DFT results

## NbW2MoSi8 (Cmmm)
r2SCAN results
resistivity ρ at 300 K: 26.6 μΩ cm

## tetragonal InMg2Nb (#123)
r2SCAN results
resistivity ρ at 300 K: 12.8 μΩ cm

## RuSi (Pnma)
r2SCAN results
resistivity ρ at 300 K: 35.8 μΩ cm

## cubic ordered Ta0.5Nb0.5Al2 (#216)
r2SCAN results
resistivity ρ at 300 K: 26.2 μΩ cm

## hexagonal GeInN2Nb4 (#187)
r2SCAN results
resistivity ρ at 300 K: 46.5 μΩ cm

## tetragonal AuIr2Ti (#123), on the lattice of TiIr2Cu
r2SCAN results
resistivity ρ at 300 K: 13.2 μΩ cm

## tetragonal CaRu2Sb2 (#139), on the lattice of LaRu2Sb2
PBEsol results
resistivity ρ at 300 K: 24.8 μΩ cm

## hexagonal GaN2SbSc4 (#187)
PBEsol results
resistivity ρ at 300 K: 30.3 μΩ cm

## MoAlSi (P3212)
r2SCAN results
resistivity ρ at 300 K: 47.1 μΩ cm

## orthorhombic GeMoSi (#65)
r2SCAN results
remark: doubtful
resistivity ρ at 300 K: 19.3 μΩ cm

## WTiSi2 (P4mm), on the lattice of WMoSi2
PBEsol results
resistivity ρ at 300 K: 16.3 μΩ cm

## tetragonal AlTa4 (#87)
r2SCAN results
resistivity ρ at 300 K: 47.2 μΩ cm

## rhombohedral Ge2HfNb (#166)
PBEsol results
resistivity ρ at 300 K: 55.2 μΩ cm

## rhombohedral SSbZr2 (#160)
r2SCAN results
resistivity ρ at 300 K: 38.0 μΩ cm

## orthorhombic Mo2W (#63)
PBEsol results
resistivity ρ at 300 K: 5.7 μΩ cm

## D022 Pd3Ta
r2SCAN results
resistivity ρ at 300 K: 9.9 μΩ cm